Formula, Case, Functional, Shortest Cl-Mo distance [Å], Bader charge of the Cl solute [e], "Expansion normal to the boundary, relative to the clean one [Å]"
"Cl at the Σ3 (112)[1-10] twin (coherent, symmetric tilt) in bcc Mo", "sitting substitutionally on Mo positions, solute excess counted as 1.37 solute atoms per nm²", r2SCAN meta-GGA, 2.42, -0.80, 0.01